Q: What does r²SCAN give for Th2BeSiC (P2_1/m)?
A: The interband ε2 at 0.5 eV is 42, the interband ε2 at 0.75 eV is 43, the interband ε2 at 1 eV is 32, the interband ε2 at 1.25 eV is 23, the interband ε2 at 1.5 eV is 19 and the interband ε2 at 2 eV is 16.

Q: What does r²SCAN give for Ta6Mo2Os (C2/m)?
A: The interband ε2 at 0.5 eV is 62, the interband ε2 at 0.75 eV is 32, the interband ε2 at 1 eV is 23, the interband ε2 at 1.25 eV is 24, the interband ε2 at 1.5 eV is 33 and the interband ε2 at 2 eV is 27.

Task: estimate the r²SCAN result for Sr5Pd2Au (I4/mcm).
Answer: interband ε2 at 3 eV 4.8 and interband ε2 at 5 eV 3.8

Task: estimate the r²SCAN result for MgRh2In (P4/mmm).
Answer: interband ε2 at 0.5 eV 21, interband ε2 at 0.75 eV 18, interband ε2 at 1 eV 18, interband ε2 at 1.25 eV 19, interband ε2 at 1.5 eV 20 and interband ε2 at 2 eV 18